Simulation summary

With r2SCAN+rVV10, we obtain for CsAuTe in Pmma, No. 51 a distance to the next valence band of 0.32 eV.
With DFT (r2SCAN), we obtain for Na4MgH6 in Cc a distance to the next valence band of 0.06 eV.
With DFT (r2SCAN), we obtain for PbLuF5 in C2/c, No. 15 a distance to the next valence band of 0.01 eV.
Calculations on TiCoOsAl in F-43m, No. 216 with DFT (r2SCAN) yield a distance to the next valence band of 0.00 eV.
With DFT (r2SCAN), we obtain for Ca4SiN4 in P21/c, No. 14 a distance to the next valence band of 0.01 eV.
With r2SCAN+rVV10, we obtain for C12H18N4 in P21/c, No. 14 a distance to the next valence band of 0.00 eV.
Calculations on Li3RhO3 in R-3, No. 148 with DFT (r2SCAN) yield a distance to the next valence band of 0.02 eV.
With r2SCAN+rVV10, we obtain for C12H11BrN2O2S in P-1, No. 2 a distance to the next valence band of 0.04 eV.
With r2SCAN+rVV10, we obtain for lanthanum sulfide bromide in P21/c, No. 14 a distance to the next valence band of 0.00 eV.
With DFT (r2SCAN), we obtain for Zn2GeSe4 in I-4, No. 82 a distance to the next valence band of 0.00 eV.
With DFT (r2SCAN), we obtain for NaSnO(AsO4) in C2/c, No. 15 a distance to the next valence band of 0.17 eV.
With DFT (r2SCAN), we obtain for Sr2AcPaN4 in P2/m, No. 10 a distance to the next valence band of 0.30 eV.
Calculations on AlSeCl7 in P1, No. 1 with r2SCAN+rVV10 yield a distance to the next valence band of 0.02 eV.
With DFT (r2SCAN), we obtain for BaCu2GeS4 in I222, No. 23 a distance to the next valence band of 1.23 eV.
Calculations on RhF3 in Cmc21 with DFT (r2SCAN) yield a distance to the next valence band of 0.00 eV.
With r2SCAN+rVV10, we obtain for BaAl2Te4 in I4/m, No. 87 a distance to the next valence band of 0.06 eV.
Calculations on C10H8BrNO3 in P21, No. 4 with r2SCAN+rVV10 yield a distance to the next valence band of 0.10 eV.
Calculations on AgMg2InTe4 in I-42m, No. 121 with r2SCAN+rVV10 yield a distance to the next valence band of 0.00 eV.
With r2SCAN+rVV10, we obtain for C16H16N2O4Se in C2/c, No. 15 a distance to the next valence band of 0.14 eV.
With DFT (r2SCAN), we obtain for KLiTiF6 in P312, No. 149 a distance to the next valence band of 0.00 eV.
With r2SCAN+rVV10, we obtain for ZrHSI in R3m, No. 160 a distance to the next valence band of 0.63 eV.
With r2SCAN+rVV10, we obtain for Tl2GeI2Cl2 in I4/mmm, No. 139 a distance to the next valence band of 1.83 eV.
Calculations on In2WO4 in P-3m1, No. 164 with r2SCAN+U yield a distance to the next valence band of 0.63 eV.
With r2SCAN+rVV10, we obtain for SrIF in P4/nmm a distance to the next valence band of 0.00 eV.